According to r2SCAN+rVV10, the Mössbauer signal from 119Sn nuclei in Tl4SnTe3 [I4/mcm, tetragonal] has a Sn Mössbauer shift δ (w.r.t. CaSnO3 or SnO2) of 3.59 mm/s, a QS(Sn) of 0.21 mm/s, a Sn-site Vzz of -2.50 ×10²¹ V/m² and a (Vxx − Vyy)/Vzz at the Sn site of 0.00.
According to r2SCAN+rVV10, the 119Sn Mössbauer spectrum of K2SnS3 [P-1] has a Sn Mössbauer shift δ (w.r.t. CaSnO3 or SnO2) of 1.29 mm/s, a QS(Sn) of 1.33 mm/s, a Sn-site Vzz of -14.0 ×10²¹ V/m² and a (Vxx − Vyy)/Vzz at the Sn site of 0.96.
According to r2SCAN, the Mössbauer signal from 119Sn nuclei in Y4Sn2Sb [I-42d, tetragonal] has a Sn Mössbauer shift δ (w.r.t. CaSnO3 or SnO2) of 1.81 mm/s, a QS(Sn) of -0.53 mm/s, a Sn-site Vzz of 6.41 ×10²¹ V/m² and a (Vxx − Vyy)/Vzz at the Sn site of 0.14.
At the r2SCAN level, the Mössbauer signal from 119Sn nuclei in SrIr2InSn [P4/nmm, tetragonal] shows a Sn Mössbauer shift δ (w.r.t. CaSnO3 or SnO2) of 1.52 mm/s, a QS(Sn) of 0.62 mm/s, a Sn-site Vzz of -7.46 ×10²¹ V/m² and a (Vxx − Vyy)/Vzz at the Sn site of 0.00.